formula; theory; remark; log₁₀(k_−1/s⁻¹), reverse step, per site with θ = 1 for each reacting adsorbate, T = 300 °C
decomposition SiF2I2* → SiF2I* + I* over Ni-terminated δ-Ni2Si(100), indexed with b < a < c; harmonic transition-state theory on RPBE//rev-vdW-DF2; a bond is so stretched that an adsorbate may be little more than its pieces; -5.6